Compound & Symmetry & Case & Functional & Remark & Result \\
\hline
(001)-oriented CoCu$_{8}$ surface & #139 & slab thickness = 7.1 Å & hybrid DFT (HSE06) & - & density of states within about 0.2 eV of the Fermi level 0.276 states/eV per atom; spin polarisation near the Fermi level 2.88 %; largest spin moment on one atom 1.984 μB \\
(100)-oriented Zr$_{5}$GaSn$_{2}$ surface & #140 & slab thickness = 11.1 Å & hybrid DFT (HSE06) & - & work function 4.11 eV \\
(110)-oriented Ga$_{2}$GeBi surface & #122 & slab thickness = 10.6 Å & r2SCAN+SOC & - & density of states within about 0.2 eV of the Fermi level 0.325 states/eV per atom \\
La$_{5}$YAs$_{6}$ & #12 & neutral Y interstitial, 36 atoms/cell & DFT (r2SCAN) & - & density of states within about 0.4 eV of the Fermi level 0.238 states/eV per atom \\
(0001)-oriented CrAl$_{3}$ surface & #194 & slab thickness = 4.5 Å & PBEsol+SOC & - & density of states within about 0.2 eV of the Fermi level 0.794 states/eV per atom; largest spin moment on one atom 2.147 μB; largest orbital moment on one atom, in size 0.001 μB \\
ordered GeSe$_{0.25}$Te$_{0.75}$ & #8 & - & LC-ωPBE & - & computed widest gap near the Fermi level 4.141 eV; computed gap between filled and empty levels 4.141 eV \\
(100)-oriented Sc$_{3}$Ir$_{2}$Cu surface & #65 & slab thickness = 6.8 Å & DFT (r2SCAN) & - & surface energy 1.65 J/m² \\
Pd$_{4}$Mn$_{5}$PtNi$_{4}$ & #38 & - & DFT (PBEsol) & not the ground state & computed band gap 0.00 eV \\